Q: What does r²SCAN give for VRh4Pt2 (space group C2/m) (remark: metallic, and in good metals electrons carry most of the heat)?
A: The Pugh's ductility index (B/G) is 1.97, the P-wave velocity V<sub>P</sub> is 5.65 km s⁻¹, the v<sub>t</sub> is 3.11 km s⁻¹, the average speed of sound is 3.47 km s⁻¹, the Debye temperature is 428 K and the κ<sub>L</sub>,min is 1.1 W/mK.